| Formula | Case | Functional | Remark | Result |
|---|---|---|---|---|
| non-crystalline In–Ga–Zn oxide with [In]:[Ga]:[Zn] = 5:1:6 | In atom (bonded to 5 O; to 6 O without the defect; 2.56 Å from the defect) at an O vacancy holding two H (charge +2; as one H on metal and a hydroxyl; the missing O was bonded to 1 In, 1 Ga and 1 Zn; nearest metals Zn at 1.7 Å, Ga at 2.0 Å, In at 2.8 Å, Zn at 3.3 Å and Zn at 3.3 Å) | HSE06 on r2SCAN geometries | such values missed their lab check, which had only other elements; a learned potential made the glass | quadrupole coupling constant C_Q of ¹¹⁵In -101 MHz |
| SiH₂N(CH₃)₂ on the (321) surface of molybdenum | - | optB88-vdW//rev-vdW-DF2 | the same calculation in rev-vdW-DF2 missed its lab check | formation energy with CH₄(g), NH₃(g), SiH₄(g) and H₂(g) as reference species -1.21 eV |
| surface dissociation step HCO* + * → CO* + H* on Al/Ni-terminated NiAl(110) | - | optB88-vdW//rev-vdW-DF2 | the same calculation in rev-vdW-DF2 missed its lab check | Ea from the adsorbed reactant 0.87 eV |
| pseudomorphic Ag/Al(110) | 2 ML film | r2SCAN+rVV10 | - | electron work function 4.00 eV; shortest distance between the first layer and substrate Al atoms 2.79 angstrom; absolute value of the Hirshfeld-projected spin moment per atom, top layer 0.00 μB; top-layer d-band centroid relative to the Fermi energy -4.61 eV |